Simulation summary

amorphous-phase InGaZnO$_4$, O atom (bonded to 3 In and 1 Ga; 2.28 Å from the defect) at an O vacancy (charge +2; the missing O was bonded to 3 In and 1 Ga; nearest metals Ga at 2.1 Å, In at 2.3 Å, In at 2.4 Å, In at 2.5 Å and Zn at 3.1 Å) by r²SCAN (remark: not checked against measurements; a learned potential made the glass; includes a lasting rearrangement of the glass; without the cell's charged background, about 0.2 eV higher per unit of positive charge; with the core hole its sign may differ) -> initial-state O 1s core-level binding energy shift relative to the O average in the defect-free film 0.33 eV, O 1s binding energy shift in the initial-state approximation, relative to the same atom without the defect 0.51 eV